Simulation summary

crystal, symmetry, method, result
LiVWO6, Ama2, PBE, atomic volume 37 Å3/atom
cubic LuNi4Sb, F-43m, r2SCAN, atomic volume 14 Å3/atom
orthorhombic YFe2GaC, Cmcm, r2SCAN, ρ 6.55 g/cm3; energy above the lowest-energy combination of other phases 54 meV/atom; E_coh 5.08 eV atom⁻¹; electronic density of states at the Fermi level N(E_F) 0.42 per eV per atom
rhombohedral LaMo6As2S6, R-3, "a learned potential, on a structure that the potential relaxed and DFT didn't", "mean atomic volume of the structure optimised with a machine-learned potential and not with DFT 18.50 Å3/atom; MLIP formation energy (MLIP-relaxed structure, no DFT relaxation) -0.769 eV atom⁻¹; ML-potential decomposition energy (negative if stable, structure relaxed by the potential and not by DFT) 187 meV/atom"